Simulation summary

Compound  System  Functional  Remark  Core-level Mo 3d5/2 binding energy (from the Fermi level, calibrated to one measured line) [eV]  Core-level Mo 3d5/2 binding-energy shift (relative to the substrate's own line) [eV]  Initial-state part of the Mo 3d5/2 shift (relative to the substrate's own line) [eV]  Final-state (screening) part of the Mo 3d5/2 shift (relative to the substrate's own line) [eV]
Mo(110) with one threefold-site O atom per two top-layer Mo atoms (2×1 periodicity)  surface Mo atom (bonded to 2 O and 10 Mo, and to O of the adsorbate; 1.1 Å below the adsorbate-free surface's top heavy atom) beside reacted SiMe3(OEt) (split into C3H9Si (on O) and C2H5O (on Mo)), adsorbed at a surface density of 0.89 × 10¹⁴ per cm²  r2SCAN ΔSCF on r2SCAN+rVV10 geometries  its lab check passed, but had no case like this; other products may be lower  228.35  0.46  0.61  -0.15